DFT results

When bcc In is calculated with GGA-PBEsol, the lattice constant a is 3.710 Å, the mass per unit volume is 7.469 g/cm^3, the mean nearest-neighbour (NN) spacing is 3.213 Å and the In–neighbour distance averaged over the 8 closest atoms is 3.213 Å. In experiments on In (A6, I4/mmm), the density is 7.31 g/cm³ (298 K).
We ran rev-vdW-DF2 on Bi substituting for Sn (site 2 of 5) in PbSn5O6 (P4mm) (20% Bi) and found that its lattice constant a is 3.883 Å, its length of lattice vector c is 14.29 Å, its average nearest-neighbor distance at the 4-coordinate dopant site is 2.279 Å and its change in average atomic volume is -2.313 %.
We ran GGA-PBE on GaAlNP (P3m1) and found that its lattice constant a is 3.491 Å, its length of lattice vector c is 5.858 Å, its mass per unit volume is 3.806 g/cm^3, its mean nearest-neighbour (NN) spacing is 2.080 Å and its minimum distance between any two atoms is 1.999 Å.
When Ag substituting for Cu in CuMnO2 (P-1) (1 in 8) is calculated with GGA-PBEsol, the lattice constant a is 2.839 Å, the length of lattice vector b is 3.075 Å, the length of lattice vector c is 5.920 Å, the average nearest-neighbor distance at the 2-coordinate dopant site is 2.031 Å and the change in average atomic volume is 0.976 %.
When Al4N3F3 (C2, No. 5) is calculated with GGA-PBE, the lattice constant a is 9.500 Å, the length of lattice vector b is 4.640 Å, the length of lattice vector c is 5.273 Å, the mass per unit volume is 3.427 g/cm^3, the mean nearest-neighbour (NN) spacing is 1.883 Å and the conventional unit cell angle β is 120.4 deg.
When O substituting for N in willemite-II Si3N4 (I-43d) (1 in 16) is calculated with GGA-PBEsol, the lattice constant a is 6.473 Å, the average nearest-neighbor distance at the 3-coordinate dopant site is 1.820 Å and the change in average atomic volume is 0.737 %.
When a F atom occupying an O lattice site (F(O)) (site 1 of 4) in ZnMg5O6 (P2/m, No. 10) (substituted fraction x = 1/12) is calculated with GGA-PBE, the lattice constant a is 5.298 Å, the length of lattice vector b is 3.057 Å, the length of lattice vector c is 7.474 Å, the average nearest-neighbor distance at the 6-coordinate dopant site is 2.257 Å and the change in average atomic volume is 4.174 %.
We ran rev-vdW-DF2 on ordered MoS0.25Se1.75 (Pm, No. 6) and found that its lattice constant a is 5.688 Å, its length of lattice vector b is 3.285 Å and its length of lattice vector c is 12.95 Å.
When HgZn2Se3 (Imm2) is calculated with GGA-PBEsol, the lattice constant a is 4.078 Å, the length of lattice vector b is 12.28 Å, the length of lattice vector c is 5.826 Å, the mass per unit volume is 6.472 g/cm^3, the mean nearest-neighbour (NN) spacing is 2.472 Å and the minimum distance between any two atoms is 2.433 Å.
When Al3CoPtRu (P4mm, No. 99) is calculated with GGA-PBEsol, the lattice constant a is 2.987 Å and the length of lattice vector c is 8.681 Å.
We ran r²SCAN on an Al atom occupying a Ge lattice site (Al(Ge)) in Ti3NbSi2Ge2 (Pmmm, No. 47) (12.5% Al doping) and found that its lattice constant a is 3.636 Å, its length of lattice vector b is 4.556 Å, its length of lattice vector c is 7.525 Å, its average nearest-neighbor distance at the 12-coordinate dopant site is 2.766 Å and its change in average atomic volume is 0.082 %.
We ran GGA-PBE on GaLiS2 (R3m, No. 160) and found that its lattice constant a is 3.839 Å and its length of lattice vector c is 19.52 Å.
When CuAl (R-3m, No. 166) is calculated with GGA-PBE, the lattice constant a is 2.783 Å and the length of lattice vector c is 12.37 Å.
We ran GGA-PBE on ordered Hf0.8Zr0.2N (Immm, No. 71) and found that its lattice constant a is 3.217 Å, its length of lattice vector b is 4.553 Å, its length of lattice vector c is 16.13 Å, its mass per unit volume is 12.31 g/cm^3, its mean nearest-neighbour (NN) spacing is 2.262 Å and its minimum distance between any two atoms is 2.246 Å.
We ran GGA-PBE on a Ta atom occupying a Nb lattice site (Ta(Nb)) (site 2 of 2) in ordered NbAs0.5P0.5 (Pc, No. 7) (substituted fraction x = 1/16) and found that its lattice constant a is 4.823 Å, its length of lattice vector b is 4.823 Å, its length of lattice vector c is 6.269 Å, its average nearest-neighbor distance at the 6-coordinate dopant site is 2.593 Å and its change in average atomic volume is -0.029 %.
We ran GGA-PBE on MnAuIn4 (I422) and found that its lattice constant a is 6.916 Å, its mass per unit volume is 8.889 g/cm^3, its mean nearest-neighbour (NN) spacing is 2.891 Å and its Au–neighbour distance averaged over the 10 closest atoms is 2.913 Å.
When a nanosheet of Li4OI2 is calculated with GGA-PBEsol, the lattice constant a is 4.014 Å and the vertical height h between the lowest and highest atoms is 4.737 Å.
We ran rev-vdW-DF2 on ordered MoSe0.5Te1.5 (P-6m2, No. 187) and found that its lattice constant a is 3.476 Å and its length of lattice vector c is 27.61 Å.
When GeSiO4 (Cmmm) is calculated with GGA-PBE, the lattice constant a is 6.126 Å, the length of lattice vector b is 6.201 Å and the length of lattice vector c is 2.801 Å.
We ran r²SCAN on a Ge atom occupying a Si lattice site (Ge(Si)) in SiO2 (C2/c, No. 15) (substituted fraction x = 1/12) and found that its lattice constant a is 8.937 Å, its length of lattice vector b is 4.889 Å, its length of lattice vector c is 8.661 Å, its average nearest-neighbor distance at the 4-coordinate dopant site is 1.731 Å and its change in average atomic volume is 0.440 %.
When S substituting for Sb (next to 6 Au and 3 Ca) in Ca3Au3PSb2 (P-6) (8.33% S) is calculated with GGA-PBEsol, the lattice constant a is 7.283 Å, the length of lattice vector c is 4.278 Å, the average nearest-neighbor distance at the 9-coordinate dopant site is 2.915 Å and the change in average atomic volume is -0.400 %.
When P substituting for Ge in GeSi7 (P-42m) (under -2.25% of biaxial strain in the (001) plane, 1 in 4) is calculated with GGA-PBEsol, the lattice constant a is 5.335 Å, the length of lattice vector c is 5.553 Å, the average nearest-neighbor distance at the 4-coordinate dopant site is 2.316 Å and the change in average atomic volume is -0.376 %.
When Ta2VC3 (Immm) is calculated with GGA-PBE, the lattice constant a is 3.104 Å, the length of lattice vector b is 4.394 Å, the length of lattice vector c is 9.299 Å, the mass per unit volume is 11.75 g/cm^3, the mean nearest-neighbour (NN) spacing is 2.174 Å and the minimum distance between any two atoms is 2.166 Å.
We ran GGA-PBE on a sheet of MoS2 and found that its lattice constant a is 3.185 Å, its mean nearest-neighbour (NN) spacing is 2.413 Å, its vertical height h between the lowest and highest atoms is 3.126 Å and its S–neighbour distance averaged over the 3 closest atoms is 2.413 Å.
We ran r2SCAN+D3(BJ) on a Bi atom occupying a Se lattice site (Bi(Se)) (next to 3 Mo) in MoNbSe4 (P-6m2, No. 187) (25% Bi doping) and found that its lattice constant a is 3.382 Å, its length of lattice vector c is 13.45 Å, its average nearest-neighbor distance at the 3-coordinate dopant site is 2.970 Å and its change in average atomic volume is 4.624 %.
When Al2Ga2InP5 (Imm2, No. 44) is calculated with GGA-PBEsol, the lattice constant a is 3.910 Å, the length of lattice vector b is 3.914 Å, the length of lattice vector c is 27.73 Å, the mass per unit volume is 3.623 g/cm^3, the mean nearest-neighbour (NN) spacing is 2.383 Å and the minimum distance between any two atoms is 2.362 Å.
We ran GGA-PBEsol on Hf3Zr3SiC2N3 (Cm) and found that its lattice constant a is 5.789 Å, its length of lattice vector b is 10.01 Å, its length of lattice vector c is 5.749 Å, its mass per unit volume is 9.566 g/cm^3, its mean nearest-neighbour (NN) spacing is 2.246 Å and its conventional unit cell angle β is 109.7 deg.
We ran GGA-PBEsol on Sn3GeSi2 (P3m1, No. 156) and found that its lattice constant a is 4.265 Å and its length of lattice vector c is 10.42 Å.
When Mg2HgZn2Te5 (Cm) is calculated with GGA-PBE, the lattice constant a is 7.843 Å, the length of lattice vector b is 4.529 Å and the length of lattice vector c is 18.72 Å.
When a P atom occupying a Te lattice site (P(Te)) (site 1 of 3) in ordered Sb2Se1.5Te1.5 (Pm, No. 6) (substituted fraction x = 1/12) is calculated with PBE+D3(BJ), the lattice constant a is 7.172 Å, the length of lattice vector b is 4.110 Å, the length of lattice vector c is 9.933 Å, the average nearest-neighbor distance at the 6-coordinate dopant site is 2.903 Å and the change in average atomic volume is -2.243 %.
We ran GGA-PBE on Ga4FeAgSe8 (C2, No. 5) and found that its lattice constant a is 12.98 Å, its length of lattice vector b is 5.485 Å and its length of lattice vector c is 10.92 Å.
When an As atom occupying a Si lattice site (As(Si)) (4-fold site) in PbGeCSi (P3m1, No. 156) (25% As doping, -2.4% biaxial strain in the (0001) plane) is calculated with GGA-PBEsol, the lattice constant a is 3.727 Å, the length of lattice vector c is 13.01 Å, the average nearest-neighbor distance at the 4-coordinate dopant site is 2.467 Å and the change in average atomic volume is 3.058 %.